Calculated properties

ordered HfSn₀.₅Si₀.₅O₄ (I4̄m2), ε_biax = -4.5% in the (110) plane, all other strains zero / PBEsol / strain energy: 84.37 meV per atom / ⟨σ∥⟩ (tension positive): -27.42 GPa
ordered Sn₀.₇₅Si₀.₂₅ (P4̄m2), uniaxial [110] strain of +0.8% / PBEsol / strain energy: 0.276 meV per atom / uniaxial stress σ (positive in tension): 0.401 GPa
wurtzite AlAs (P63mc), +1% biaxial strain in the (0001) plane / PBE / strain energy: 2.111 meV per atom / ⟨σ∥⟩ (tension positive): 1.475 GPa
Mg2CdZn3Se6 (P3m1), -0.5% biaxial strain in the (11-20) plane / CHGNet 0.3.0+D3(BJ) (machine-learned potential) / strain energy: 0.186 meV per atom / ⟨σ∥⟩ (tension positive): -0.217 GPa
CdHgZn2S4 (P3m1), -2% biaxial strain in the (0001) plane / PBE / strain energy: 6.287 meV per atom / ⟨σ∥⟩ (tension positive): -2.110 GPa
rubidium tungstate (Rb₂WO₄) (C2/m), +0.75% biaxial strain parallel to (001) / PBEsol / strain energy: 0.238 meV per atom / ⟨σ∥⟩ (tension positive): 0.419 GPa
ordered In₀.₇₅Ga₀.₂₅P (Amm2), +3.38% [100]/[010] shear strain / PBE / strain energy: 2.068 meV per atom / τ: 0.772 GPa
ordered Ge₀.₇₅Si₀.₂₅ (P6̄m2), uniaxial [0001] strain of -2% / LDA / strain energy: 4.735 meV per atom / uniaxial stress σ (positive in tension): -3.457 GPa
2H-copper indium oxide, +2.4% biaxial strain parallel to (0001) / r2SCAN+D3(BJ) / strain energy: 9.535 meV per atom / ⟨σ∥⟩ (tension positive): 4.551 GPa
WMo₂N₃ (C2/m), ε_biax = +3% in the (001) plane, all other strains zero / PET-MAD-S 1.6 (machine-learned potential) / strain energy: 36.74 meV per atom / ⟨σ∥⟩ (tension positive): 18.67 GPa
Ge₂BiSb₃Te₈ (Cm), uniaxial [100] strain of -0.8% / MACE-MPA-0 (machine-learned potential) / strain energy: 0.221 meV per atom / uniaxial stress σ (positive in tension): -0.260 GPa
BaCaTi2O6 (Fm-3m), -1.2% biaxial strain in the (001) plane / PET-OMat-S+D3(BJ) (machine-learned potential) / strain energy: 4.049 meV per atom / ⟨σ∥⟩ (tension positive): -4.519 GPa
ZrTaC₂ (P4/mmm), -0.8% biaxial strain parallel to (001) / PET-MAD-S 1.6 (machine-learned potential) / strain energy: 2.986 meV per atom / ⟨σ∥⟩ (tension positive): -5.069 GPa
Ga₂NP (P4̄m2), uniaxial [100] strain of -2.4% / optB88-vdW / strain energy: 5.446 meV per atom / uniaxial stress σ (positive in tension): -4.567 GPa
BaAgAs (P6₃/mmc), uniaxial [0001] strain of +0.75% / TPSS / strain energy: 0.226 meV per atom / uniaxial stress σ (positive in tension): 0.396 GPa
ordered Ge₀.₂Si₀.₈C (I4̄m2), ε_biax = +2.4% in the (001) plane, all other strains zero / PBE / strain energy: 17.77 meV per atom / ⟨σ∥⟩ (tension positive): 10.69 GPa
ordered Zr₀.₇₅Hf₀.₂₅O₂ (P4̄m2), -1% biaxial strain parallel to (001) / PBEsol / strain energy: 4.354 meV per atom / ⟨σ∥⟩ (tension positive): -5.999 GPa
ordered Ga₀.₇₅Al₀.₂₅N (P3m1), +1.2% biaxial strain parallel to (101̄0) / PET-OMat-S (machine-learned potential) / strain energy: 3.792 meV per atom / ⟨σ∥⟩ (tension positive): 4.381 GPa
ScNb₃ (P2/m), uniaxial [100] strain of -2% / PET-OMat-S (machine-learned potential) / strain energy: 2.131 meV per atom / uniaxial stress σ (positive in tension): -1.886 GPa
Li2TaNbO6 (R3), +2.4% biaxial strain in the (0001) plane / PBE / strain energy: 7.361 meV per atom / ⟨σ∥⟩ (tension positive): 4.664 GPa
ordered Si₀.₅Ge₀.₅ (P3̄m1), +0.8% biaxial strain parallel to (112̄0) / BLYP / strain energy: 1.241 meV per atom / ⟨σ∥⟩ (tension positive): 1.054 GPa
ZrGe2SiO8 (C2), -3% biaxial strain in the (001) plane / rigid-ion Morse (force field) / strain energy: 0.878 meV per atom / ⟨σ∥⟩ (tension positive): -0.210 GPa
Ca₂TiGeN₄ (I4̄), uniaxial [100] strain of -3% / PBEsol / strain energy: 4.871 meV per atom / uniaxial stress σ (positive in tension): -3.577 GPa
NbMoN₂ (P3̄m1), +3% [11̄00]/[0001] shear strain / PET-MAD-S 1.6 (machine-learned potential) / strain energy: 7.673 meV per atom / τ: 7.914 GPa
Bi₄PO₄Cl (C2/m), -1% biaxial strain parallel to (001) / MACE-MPA-0 (machine-learned potential) / strain energy: 1.292 meV per atom / ⟨σ∥⟩ (tension positive): -1.043 GPa
LaCrGe₂ (Cmcm), +3.38% [100]/[001] shear strain / MACE-MPA-0 (machine-learned potential) / strain energy: 0.360 meV per atom / τ: 0.163 GPa
Ba₆GeN₂Te (P6̄m2), -0.5% biaxial strain parallel to (0001) / PET-MAD-S 1.6 (machine-learned potential) / strain energy: 0.353 meV per atom / ⟨σ∥⟩ (tension positive): -0.352 GPa
wurtzite MgTe (P63mc), -4.5% biaxial strain in the (0001) plane, other dimensions held / PBEsol / strain energy: 38.44 meV per atom / ⟨σ∥⟩ (tension positive): -4.436 GPa
WMo (Cmmm), -0.75% biaxial strain in the (010) plane / PW91 (remark: doubtful) / strain energy: 2.621 meV per atom
ordered Ge₀.₇₅Si₀.₂₅O₂ (R3̄), +2.4% biaxial strain parallel to (0001) / SevenNet-l3i5 (machine-learned potential) / strain energy: 15.45 meV per atom / ⟨σ∥⟩ (tension positive): 11.53 GPa
α-NaVO3 (C2/c), -1% biaxial strain in the (001) plane / PBE / strain energy: 0.742 meV per atom / ⟨σ∥⟩ (tension positive): -0.564 GPa
alpha-tin monoxide (P4/nmm), +0.8% biaxial strain parallel to (001) / revPBE+D3(BJ) / strain energy: 1.043 meV per atom / ⟨σ∥⟩ (tension positive): 1.238 GPa